First-principles data

melt-quenched amorphous InGaZnO₄ (quench rate 3 K/ps), O atom (neighbours Zn at 1.91 Å (which has 3 O), Zn at 2.06 Å (4 O), In at 2.11 Å (6 O), In at 2.17 Å (6 O); 3.09 Å from the defect) at an O vacancy with one H 2.8 Å away (charge 0; as H on metal; the missing O was bonded to 1 Ga and 3 Zn; the metals nearest to the vacant site are Zn at 1.9 Å, In at 2.2 Å, Zn at 2.6 Å, Zn at 2.7 Å and Zn at 3.1 Å) / HSE06 on r2SCAN geometries (remark: a learned potential made the glass; it may ionize in a larger cell; this form is never the stable one in HSE06) / net s spin on the atom (in its PAW sphere): 0.006 electrons / net p spin on the atom (in its PAW sphere): 0.032 electrons